Calculated properties

Sr4Ca2SnGeTe8 (C2/m); HSE06; mean distance from Sn to its 6 nearest neighbours: 3.202 Å; mean distance from Ge to its 6 nearest neighbours: 3.121 Å
Zr3SnSe6Te2 (P1); rev-vdW-DF2; mean distance from Sn to its 6 nearest neighbours: 2.829 Å
Zr4TiSn3O16 (Pmm2); HSE06; mean distance from Sn to its 6 nearest neighbours: 2.072 Å
SnO2 (C2/m); r2SCAN; mean distance from Sn to its 6 nearest neighbours: 2.072 Å
SnPb4HgSe6 (C2); r2SCAN; mean distance from Sn to its 6 nearest neighbours: 3.035 Å; mean distance from Pb to its 6 nearest neighbours: 3.077 Å
Cu2Fe2Co2SnGe3 (Pmm2); PBEsol; mean distance from Sn to its 6 nearest neighbours: 2.550 Å
Sn4PbSe5S (C2/m); r2SCAN; mean distance from Sn to its 6 nearest neighbours: 2.904 Å; mean distance from Pb to its 6 nearest neighbours: 2.996 Å
Nb2TiSnS4Se4 (C2/m); r²SCAN+rVV10; mean distance from Sn to its 6 nearest neighbours: 2.547 Å; mean distance from Ti to its 6 nearest neighbours: 2.448 Å
Hf4ZrSnN8 (Amm2); HSE06; mean distance from Sn to its 6 nearest neighbours: 2.285 Å
Zr2TiSnO8 (Pmma); HSE06; mean distance from Sn to its 6 nearest neighbours: 2.081 Å
Sr2Ca2SnPb3Te8 (C2/m); HSE06; mean distance from Sn to its 6 nearest neighbours: 3.209 Å; mean distance from Pb to its 6 nearest neighbours: 3.278 Å